Formula & System & Functional & Remark & Result \\
\hline
Ag substituting for Si at the (011) twin boundary in MnP-type NiSi & 1.51 solute atoms per nm² & r2SCAN & the solute's site lies off the boundary plane & min. Ag-Ni interatomic distance, d$_{min}$ 2.48 angstrom; min. Ag-Si interatomic distance, d$_{min}$ 2.64 angstrom; Bader charge on the silver solute -0.07 e; Δδ$_n$ (normal expansion, relative to clean GB) 0.04 angstrom \\
Ag substituting for Al at the Σ3 (111)[1-10] symmetric tilt grain boundary in CsCl-type NiAl & 3.52 solute atoms per nm² & r2SCAN & - & min. Ag-Ni interatomic distance, d$_{min}$ 2.68 angstrom; min. Ag-Al interatomic distance, d$_{min}$ 2.88 angstrom; Bader charge on the silver solute -0.33 e; Δδ$_n$ (normal expansion, relative to clean GB) 0.05 angstrom \\